Within DFT (LDA), monoclinic In2PSb (C2/m) is found to have a ΔEf of -0.02 eV/atom.

tetragonal Ta4WTi (P4/mmm) was studied in DFT-HSE06 (remark: doubtful: it includes the strain energy of another functional's geometry), where its ΔEf equals 0.03 eV/atom.

tetragonal MoPd3 (I4/mmm) was studied in MACE-MPA-0 (machine-learned potential), where its ΔEf equals -0.05 eV/atom.

rhombohedral Zr4Cr (R-3m) was studied in DFT-PBEsol, where its ΔEf equals 0.13 eV/atom.